First-principles data

## AlTaO4 (space group C2/m, monoclinic)
r2SCAN results
pressure coefficient dω/dp of the highest optical phonon: 5.5 cm-1/GPa
−d ln ω_max/d ln V: 1.16
lowest mode Grüneisen constant from 50 cm-1 upwards: -0.87
B_0: 201 GPa

## cobaltite (CoAsS)
r2SCAN results
remark: signs depend on the cell's orientation
33 component of the linear electro-optic tensor r: 1.09 pm/V
23 component of the linear electro-optic tensor r: 0.21 pm/V
42 component of the linear electro-optic tensor r: 0.19 pm/V
13 component of the linear electro-optic tensor r: 0.03 pm/V
51 component of the linear electro-optic tensor r: 0.00 pm/V

## La3MgAlS7 (space group P63, hexagonal), at a temperature of 300 K
r2SCAN results
lattice heat conductivity: 2.1 W m⁻¹ K⁻¹
isotope-pure lattice thermal conductivity (LTC): 2.2 W m⁻¹ K⁻¹
lattice contribution to the thermal conductivity with 100 nm grains: 1.4 W m⁻¹ K⁻¹
lattice thermal diffusivity (D_lat): 1.3 mm²/s
C_V: 1.62 MJ/(m³ K)
heat-capacity-weighted anharmonic linewidth (% of frequency): 1.9

## Y3InO6 (space group Cmc21, orthorhombic)
r2SCAN results
position of the strongest Raman peak: 563 cm^-1
area % of the strongest Raman peak: 18
Raman efficiency of the strongest peak: 91 ×10⁻⁹ per cm per sr
combined scattering efficiency of all Raman-active modes: 490 ×10⁻⁹ per cm per sr
directionally averaged high-frequency permittivity: 4.12